Formula, Space group, Case, Method, Result
MnCoPtSn, P4/nmm, -, DFT-r2SCAN, maximum local magnetic moment 3.85 μ_B; volume magnetization μ_0M 1.06 T; absolute spin polarisation at the Fermi level 25 %; energy of the lowest non-ferromagnetic order relative to the ferromagnetic state 43 meV per magnetic atom
Be₃Se₂S, Cmc2₁, P(Se) center, "the study of a defect (r²SCAN+rVV10, against HSE06's band edges, with one trapped carrier's self-interaction removed)", "energy of formation of the defect with the Fermi energy at the gap centre, in the growth limit that favours it 0.15 eV"